{"compound": "MnNiO2", "space_group": "I41/amd", "method": "DFT-PBE", "average DOS within approximately ±0.2 eV of the Fermi level [states/eV per atom]": 0.609, "degree of spin polarisation around EF [%]": -0.31, "maximum spin magnetic moment on a single atom [μ_B]": 4.107}
{"compound": "Ti4CoNiCu2 intermetallic", "space_group": "#99", "system": "biaxial ε∥ = +1.2%, (110) plane", "method": "DFT-r2SCAN", "average DOS within approximately ±0.2 eV of the Fermi level [states/eV per atom]": 0.739, "degree of spin polarisation around EF [%]": -14.46, "maximum spin magnetic moment on a single atom [μ_B]": 1.536}
{"compound": "NiMoP2", "space_group": "P63/mmc", "system": "+2.4% uniaxial strain along [0001], other dimensions held", "method": "DFT-PBE", "average DOS within approximately ±0.2 eV of the Fermi level [states/eV per atom]": 0.322, "energy relative to the unstrained structure [meV/atom]": 7.923, "uniaxial normal stress (compression negative) [GPa]": 7.406}
{"compound": "Na2Br3", "space_group": "R-3c", "method": "DFT-PBEsol", "average DOS within approximately ±0.2 eV of the Fermi level [states/eV per atom]": 0.835}
{"compound": "hcp lutetium", "method": "PBE+SOC", "average DOS within approximately ±0.2 eV of the Fermi level [states/eV per atom]": 1.729, "⟨vF⟩ [10⁵ m/s]": 2.823}
{"compound": "tin molybdenum selenide (SnMoSe4)", "space_group": "#164", "system": "with the lattice vectors of SnMoS4", "method": "rev-vdW-DF2", "remark": "doubtful", "average DOS within approximately ±0.2 eV of the Fermi level [states/eV per atom]": 0.224}
{"compound": "GeHfSi3Ti", "space_group": "#5", "system": "+2.4% biaxial (001) strain at constant perpendicular cell length", "method": "DFT-PBE", "average DOS within approximately ±0.2 eV of the Fermi level [states/eV per atom]": 0.358, "average in-plane stress (tensile positive) [GPa]": 6.367}
{"compound": "WGe2 (tungsten digermanide)", "space_group": "#139", "system": "with the lattice vectors of WSi2", "method": "DFT-PBE", "average DOS within approximately ±0.2 eV of the Fermi level [states/eV per atom]": 0.178, "⟨vF⟩ [10⁵ m/s]": 5.022}